Compound & Space group & Case & Method & avg. surface energy γs [J/m²] & Azimuthally averaged mean surface stress (tensile > 0) [N/m] \\
\hline
ErCu4Au (100) surface & F-43m, #216 & terminated by Er over 2 Cu and, on the other side, terminated by 2 Cu over Au & r²SCAN & 1.68 & 1.6 \\
CaAgBi (10-12) surface & P6_3mc, #186 & terminated by Ag over Bi and 2 Ca and, on the other side, terminated by Bi over Ag and 2 Ca & r²SCAN+rVV10 & 0.82 & 0.6 \\
inverse perovskite Ba3PbO (111) surface & Pm-3m, #221 & terminated by O over Ba3Pb and, on the other side, terminated by Ba3Pb over O & r²SCAN+rVV10 & 0.86 & 0.1 \\
Y4CON2 & I4/mmm & (101) surface, ending in YO over YN and, on the other side, ending in YN over YC & r²SCAN & 1.63 & 0.4 \\